First-principles data

## Ba$_{2}$YInTe$_{5}$ in Cmc2$_{1}$, No. 36
HSE06 hybrid DFT results
BTE-calculated κ$_{latt}$ in the direction of easiest heat flow at room temperature (DFT-HSE06): 1.70 W/mK

## PbZn$_{2}$SiN$_{4}$ in Pmn2$_{1}$, No. 31
HSE06 hybrid DFT results
BTE-calculated κ$_{latt}$ in the direction of easiest heat flow at room temperature (DFT-HSE06): 32.62 W/mK

## alpha-copper(I) gallium oxide
HSE06 hybrid DFT results
BTE-calculated κ$_{latt}$ in the direction of easiest heat flow at room temperature (DFT-HSE06): 44.77 W/mK

## Bi2FeGaO6 in P1, temperature: 300
HSE06 hybrid DFT results
remark: without scattering by spins
BTE-calculated κ$_{latt}$ in the direction of easiest heat flow at room temperature (DFT-HSE06): 3.47 W/mK
direction-averaged LTC in the isotopically pure limit at room temperature (phonon BTE at the HSE06 level): 2.51 W/mK
lattice contribution to the a-axis thermal conductivity at room temperature (HSE06 + BTE): 2.47 W/mK
bb component of the lattice thermal conductivity tensor at room temperature (BTE with HSE06 force constants): 2.29 W/mK
lattice thermal conductivity along the c axis at room temperature (BTE, HSE06): 2.25 W/mK

## TlLaSe$_{2}$ in R$\bar{3}$m, No. 166, temperature: 300
HSE06 hybrid DFT results
BTE-calculated κ$_{latt}$ in the direction of easiest heat flow at room temperature (DFT-HSE06): 1.15 W/mK
direction-averaged LTC in the isotopically pure limit at room temperature (phonon BTE at the HSE06 level): 1.00 W/mK
Γ$_{4ph}$/Γ$_{total}$ of heat-carrying modes (300 K, BTE, HSE06): 25.6 %
phonon mean free path at which the normalized cumulative κ$_{L}$ reaches 0.5 (BTE with HSE06, T = 300 K): 4.1 nm
lattice contribution to the a-axis thermal conductivity at room temperature (HSE06 + BTE): 1.15 W/mK
bb component of the lattice thermal conductivity tensor at room temperature (BTE with HSE06 force constants): 1.15 W/mK

## chalcopyrite-type zinc germanium diphosphide, temperature: 300, grain: 20
HSE06 hybrid DFT results
BTE-calculated κ$_{latt}$ in the direction of easiest heat flow at room temperature (DFT-HSE06): 42.05 W/mK
direction-averaged LTC in the isotopically pure limit at room temperature (phonon BTE at the HSE06 level): 43.86 W/mK
Γ$_{4ph}$/Γ$_{total}$ of heat-carrying modes (300 K, BTE, HSE06): 8.5 %
phonon mean free path at which the normalized cumulative κ$_{L}$ reaches 0.5 (BTE with HSE06, T = 300 K): 515.2 nm
lattice contribution to the a-axis thermal conductivity at room temperature (HSE06 + BTE): 40.13 W/mK
bb component of the lattice thermal conductivity tensor at room temperature (BTE with HSE06 force constants): 40.13 W/mK
expt.: thermal conductivity = 35 W/(m K) (single crystal, in the basal plane)

## monoclinic Sr$_{2}$CaWO$_{6}$
HSE06 hybrid DFT results
BTE-calculated κ$_{latt}$ in the direction of easiest heat flow at room temperature (DFT-HSE06): 2.81 W/mK

## PaVO$_{5}$ in C2/c, No. 15
HSE06 hybrid DFT results
BTE-calculated κ$_{latt}$ in the direction of easiest heat flow at room temperature (DFT-HSE06): 3.42 W/mK
fraction of bulk lattice thermal conductivity retained at a grain size of 50 nm at room temperature (HSE06): 73.7 %

## KSi$_{3}$As$_{3}$ in Pbam, No. 55, temperature: 300
HSE06 hybrid DFT results
BTE-calculated κ$_{latt}$ in the direction of easiest heat flow at room temperature (DFT-HSE06): 4.86 W/mK
direction-averaged LTC in the isotopically pure limit at room temperature (phonon BTE at the HSE06 level): 2.18 W/mK
Γ$_{4ph}$/Γ$_{total}$ of heat-carrying modes (300 K, BTE, HSE06): 11.2 %
phonon mean free path at which the normalized cumulative κ$_{L}$ reaches 0.5 (BTE with HSE06, T = 300 K): 13.0 nm
lattice contribution to the a-axis thermal conductivity at room temperature (HSE06 + BTE): 1.08 W/mK
bb component of the lattice thermal conductivity tensor at room temperature (BTE with HSE06 force constants): 0.48 W/mK

## Ruddlesden-Popper dibarium stannate in I4/mmm, No. 139
HSE06 hybrid DFT results
BTE-calculated κ$_{latt}$ in the direction of easiest heat flow at room temperature (DFT-HSE06): 5.74 W/mK

## SrYScTe$_{4}$ in P2/m, No. 10
HSE06 hybrid DFT results
BTE-calculated κ$_{latt}$ in the direction of easiest heat flow at room temperature (DFT-HSE06): 3.22 W/mK

## CaHfN$_{2}$ in R$\bar{3}$m, No. 166
HSE06 hybrid DFT results
BTE-calculated κ$_{latt}$ in the direction of easiest heat flow at room temperature (DFT-HSE06): 17.64 W/mK
Δκ$_{L}$/κ$_{L}$ from natural to isotopically pure composition (HSE06, 300 K): 2.18 %